| Compound | Space group | Case | Theory | Remark | Surface formation energy [J/m²] | experiment |
|---|---|---|---|---|---|---|
| Sc4TiO4Se4(1 0 0) slab | C2/m, #12 | 13.1 Å thin film | SevenNet-0 (machine-learned potential) | - | 0.61 | - |
| MgHf2Ni4Al | P-3m1 | (10-10) surface, 10.7 Å film | MACE-MPA-0 (machine-learned potential) | - | 2.20 | - |
| Zr4TiIn3(1 0 0) slab | I4/mmm, #139 | 8.7 Å thin film | DFT-PBEsol | - | 1.56 | - |
| InVSe2(11-20) slab | P-6m2, #187 | 9.8 Å thin film | PET-OMAD-S (machine-learned potential) | - | 0.86 | - |
| TaCu2Al(1 1 0) slab | P4mm, #99 | 4.0 Å thin film | r2SCAN+SOC | - | 1.95 | - |
| MgAg2SiTe4 | I-42m | (100) surface, 9.4 Å film | PET-OMAD-S (machine-learned potential) | doubtful: the cells may differ in a second way, such as a distortion that only some of them made, so their differences needn't come from the stated change | 0.53 | - |
| V5Cr4Ni(1 0 1) slab | P4/mmm, #123 | 5.7 Å thin film | PET-OMat-S (machine-learned potential) | - | 2.93 | - |
| Nb6Mo5Cu | Immm | (001) surface, 6.7 Å film | hybrid DFT (HSE06) | doubtful: it includes the strain energy of another functional's geometry | 3.04 | - |
| Pt5Al(1 1 0) slab | P4/mmm, #123 | 5.9 Å thin film | hybrid DFT (HSE06) | doubtful: it includes the strain energy of another functional's geometry | 1.85 | - |
| ordered Cd0.6Hg0.4S0.4Te0.6(11-20) slab | R3m, #160 | 8.8 Å thin film | r2SCAN+D3(BJ) | - | 0.29 | - |
| Au2Cu3(0001) slab | R-3m, #166 | 7.1 Å thin film | PET-MAD-S 1.6 (machine-learned potential) | - | 1.25 | Cu0.6Au0.4 (alloy): mean surface energy = 0.93 J/m² (1123 K) |
| AuCu2 | I4/mmm | (110) surface, 8.6 Å film | HISS+SOC | doubtful: it includes the strain energy of another functional's geometry | 1.15 | - |
| Li2SrGeS4 | I-42m | (100) surface, 6.5 Å film | DFT (r2SCAN) | doubtful: it includes the strain energy of another functional's geometry | 0.46 | - |
| η-Ti3N2(11-20) slab | - | 6.0 Å thin film | hybrid DFT (HSE06) | doubtful: it includes the strain energy of another functional's geometry | 2.91 | - |
| Co4Pt5Ni(1 1 0) slab | P4/mmm, #123 | 3.8 Å thin film | EAM (force field) | - | 2.64 | - |
| Rh4Ni(1 0 1) slab | I4/m, #87 | 9.4 Å thin film | PET-OMat-S (machine-learned potential) | - | 2.47 | - |
| ZrTiGeSi3 | C2 | (100) surface, 4.3 Å film | MACE-MPA-0 (machine-learned potential) | - | 1.31 | - |
| Ni2Cu7 | P-31m | (10-10) surface, 11.2 Å film | hybrid DFT (HSE06) | doubtful: it includes the strain energy of another functional's geometry | 1.79 | - |
| HfZrCS | R3m | (11-20) surface, 5.0 Å film | MACE-MPA-0 (machine-learned potential) | - | 1.99 | - |
| LiC2HO2(0 1 0) slab | P-1, #2 | 4.7 Å thin film | vdW-DF-C09 | doubtful: it includes the strain energy of another functional's geometry | 0.46 | - |
| CoPtNi3(11-20) slab | R3m, #160 | 5.1 Å thin film | DFT (LDA) | doubtful: it includes the strain energy of another functional's geometry | 2.99 | - |
| BaCaZnIn(1 1 0) slab | F-43m, #216 | 8.3 Å thin film | PET-OMat-S (machine-learned potential) | - | 0.40 | - |
| CuP4(0 1 0) slab | P21/c, #14 | 4.8 Å thin film | WC | doubtful: it includes the strain energy of another functional's geometry | 0.94 | - |
| Sr6GeN2(0 1 0) slab | C2/m, #12 | 10.5 Å thin film | r2SCAN+D3(BJ) | - | 0.54 | - |
| Au5Cu4Ga2(0 0 1) slab | C2/m, #12 | 9.6 Å thin film | DFT-PBEsol | - | 1.04 | - |
| Ta2Mo9(0 0 1) slab | P-1, #2 | 13.6 Å thin film | DFT (r2SCAN) | - | 3.60 | - |
| Zr2AuZn(1 1 0) slab | P4/mmm, #123 | 8.7 Å thin film | hybrid DFT (HSE06) | doubtful: it includes the strain energy of another functional's geometry | 1.59 | - |
| SrPdNiGa5(0 1 0) slab | Imm2, #44 | 7.1 Å thin film | PET-OMat-S (machine-learned potential) | - | 0.84 | - |
| SrAg2GeSi(1 0 0) slab | I4mm, #107 | 6.6 Å thin film | DFT (r2SCAN) | - | 1.01 | - |
| Mn3Fe(0001) slab | P63/mmc, #194 | 11.7 Å thin film | DFT-PBEsol | - | 3.10 | - |
| BaIn3Bi | I4mm | (100) surface, 7.3 Å film | hybrid DFT (HSE06) | doubtful: it includes the strain energy of another functional's geometry | 0.36 | - |
| SrTe (strontium monotelluride) | P63/mmc, #194 | (11-20) face, 11.5 Å thin film | DFT (r2SCAN) | - | 0.60 | - |